Calculated properties

Pd2Si in No. 189, Zn substituting for Si (Zn_Si), most favorable crystallographically distinct site / DFT-r2SCAN (remark: not checked against measurements) / solution energy (against bulk Zn and bulk Si) 0.45 eV
Ti5Si3 in P63/mcm, H trapped at a vacancy of Ti, the lowest of the inequivalent Ti sites, H next to 5 Ti / PBEsol on rescaled r²SCAN geometries (remark: not checked against measurements; includes the vacancy's move to another kind of site; a site further from the vacancy may bind it more) / binding energy of interstitial H to the vacancy (positive if they attract, without zero-point energy) -0.48 eV / binding energy of interstitial H to the vacancy (positive if they attract, with zero-point energy from r2SCAN) -0.49 eV
rutile (TiO2), Os substituting for Ti (Os_Ti), q = 0, S = 1, near-D2h (mmm) point group / r²SCAN on HSE06 geometries / net spin on all the O atoms 0.55 electrons / net spin on all the Os atoms 1.35 electrons / net spin on all the Ti atoms 0.10 electrons
near-interface Ga-O bond in amorphous SiO2/β-Ga2O3(-201), 0.0 Å into the β-Ga2O3 from interface 1, total charge 0, reaction: Ga-O + H2O → Ga-OH + H-O / r²SCAN + harmonic transition-state theory (remark: one path at one site in one model; the bonds that change differ from those named; only H's modes are counted, with one too many at the saddle; no tunnelling; not checked against measurements) / kinetic isotope effect on the forward rate, hydrogen over deuterium (at 125 °C) 1.2 / kinetic isotope effect on the forward rate, hydrogen over deuterium (at 400 °C) 1.1 / kinetic isotope effect on the reverse rate, hydrogen over deuterium (at 125 °C) 1.0 / kinetic isotope effect on the reverse rate, hydrogen over deuterium (at 400 °C) 1.0
metal-ferroelectric-metal stack of (111)-oriented Pca2_1 Hf0.5Zr0.5O2 and Pt(111) electrodes at zero bias, 6 cation planes thick, ordered alloy, fcc Pt strained to fit the film, abrupt single-domain model, polarization counted from cubic fluorite, with Al in place of all the outermost cations and 1/2 O removed for each outermost cation at its top interface, polarized toward the top interface / PBEsol on r²SCAN+rVV10 geometries (remark: not checked against measurements; an electrode reconstructed) / out-of-plane electric field in the film (negative if it opposes the polarization) 2.9 MV/cm
unsupported 10-cation-layer (111) slab cleaved from ferroelectric o-HfO2 (Pca21), c-axis polarization, per 45 Å² cell: 1 extra F⁻ on the positive side, 1 F in place of O on the negative side / r²SCAN+rVV10 (remark: not checked against measurements) / mean bond length of O bound to 4 cations (at the polarization's positive face) 2.17 Å / mean Bader charge of O bound to 4 cations (at the polarization's positive face) -1.35 e
rutile GeO2 in P42/mnm, As on Ge's site, charge 0, spin 1/2, about D2h symmetry, nucleus: O with 2 Ge at 1.87 to 1.91 Å and 1 As at 1.93 Å, 1.93 Å from the atom with the most spin, mean of 4 alike / DFT-HSE06 (remark: this charge is never the stable one) / isotropic ¹⁷O hyperfine coupling a -109 MHz / axial ¹⁷O hyperfine coupling b (A∥ = a + 2b) -15.8 MHz / quadrupole coupling eQVzz/h of ¹⁷O 8.26 MHz / field-gradient asymmetry η 0.08 / net spin on the atom (in its Voronoi cell) 0.097 electrons / net s spin on the atom (in its PAW sphere) 0.012 electrons
substitutional Zr at the Si site 0.4 Å below the Sc-terminated ScSi(010) surface, cell axes ordered c < a < b / RPBE on rescaled rev-vdW-DF2 geometries (remark: the same calculation in rev-vdW-DF2 missed its lab check on pure metals; not fully relaxed; reference state: run without spin, though it may be magnetic) / segregation energy (from the like site 5.4 Å deep, negative if this site is favored) -0.72 eV